| crystal | space group | system | method | remark | maximum zone-center phonon frequency (no LO-TO splitting) [cm⁻¹] |
|---|---|---|---|---|---|
| BeZn2STe2 | P63mc | - | PBEsol | without LO-TO splitting | 578 |
| MgHg3ZnTe5 | R3m | - | PBEsol | without LO-TO splitting | 263 |
| FeIr7 | Fm-3m | under an applied pressure of 10 GPa | HISS | not the ground state; without LO-TO splitting | 235 |
| Ba2Y2Ag2SeS5 | Cm | - | MACE-MPA-0 (machine-learned potential) | without LO-TO splitting | 261 |
| ordered HgS0.8Te0.2 | I-4m2 | lattice parameters set to Cd5S4Te values | r2SCAN | without LO-TO splitting | 265 |
| Zr2Al | I4/mcm | - | PET-OMat-S (machine-learned potential) | without LO-TO splitting | 383 |
| CdHgZn2Te4 | Cm | uniaxial strain ε = -1% along [100] | r2SCAN | without LO-TO splitting | 178 |
| In4PAs2Sb | P-4m2 | - | r2SCAN | without LO-TO splitting | 293 |
| RbLiTlSb | R3m | - | AM05 | without LO-TO splitting | 362 |
| Sr2CdI6 | P-31m | under an applied pressure of 1.5 GPa | HSE06+D3 | without LO-TO splitting | 148 |
| Nb2Mn3Ge | R-3m | - | MACE-MPA-0 (machine-learned potential) | without LO-TO splitting | 259 |
| Na4CuI5 | Immm | - | PET-OMat-S (machine-learned potential) | without LO-TO splitting | 168 |
| Zn2GeTe4 | I-42m | +1.5% uniaxial deformation along [100], cell otherwise fixed | HSE06 | without LO-TO splitting | 233 |
| CuHf2As3 | P-4m2 | - | PET-OMat-S (machine-learned potential) | without LO-TO splitting | 196 |
| Fr2KBiH2F4 | I4/mmm | - | r2SCAN+D3(BJ) | without LO-TO splitting | 1285 |
| SrPdZnAl2 | I4mm | - | PET-OMat-S (machine-learned potential) | without LO-TO splitting | 267 |
| MgHf4InN2 | P-6m2 | - | PET-MAD-S 1.6 (machine-learned potential) | without LO-TO splitting | 525 |
| IrPtCuAl | F-43m | - | N12 | without LO-TO splitting | 275 |
| BaZnO2 | Cmcm | +1% (010) biaxial strain | PBEsol | without LO-TO splitting | 624 |
| ordered Ga0.5Al0.5P | R3m | - | HSE12s | without LO-TO splitting | 465 |
| Cd2Hg3STe4 | Cm | - | N12 | without LO-TO splitting | 249 |
| Ca2SnO4 | Pbam | at 6 GPa | PBEsol | without LO-TO splitting | 623 |
| MgIr3 | Imm2 | under an applied pressure of 12 GPa | PET-OMat-S (machine-learned potential) | without LO-TO splitting | 365 |
| LiTlCl2 | Cmcm | - | HSE06 | without LO-TO splitting | 357 |
| Nb6RuAu | Pm-3 | - | HSE06 | without LO-TO splitting | 290 |
| ZnSiO3 ilmenite | - | uniaxial strain ε = -1.5% along [1-100] | HSE06 | without LO-TO splitting | 814 |
| Cd6S5Te | Cm | - | PBEsol | without LO-TO splitting | 291 |
| In4Al3As2Sb5 | R3m | +1% uniaxial strain along [0001] | MACE-MPA-0 (machine-learned potential) | without LO-TO splitting | 305 |
| Sc2Se3 | Pnma | +4.5% biaxial strain in (001), no Poisson relaxation | PBEsol | without LO-TO splitting | 249 |
| Sr2Cu2InSi | P4mm | - | PBEsol | without LO-TO splitting | 274 |
| Ti2Ir2BiSb | P-4m2 | on the lattice of Hf2Ir2BiSb | PET-OMAD-S (machine-learned potential) | without LO-TO splitting | 234 |
| Rh3Ru | Pm-3m | lattice parameters set to Rh3Co values | r2SCAN | without LO-TO splitting | 234 |